compound; symmetry; system; theory; result
rutile-type chromium dioxide; -; (100) surface, 8.9 Å film; DFT-PBE; specific surface energy 0.9 J m-2
rhombohedral TiHfCN; R3m, #160; Zr substituting for Hf (Zr_{Hf}), 1 in 7; DFT-PBE; substitution energy 0.1 eV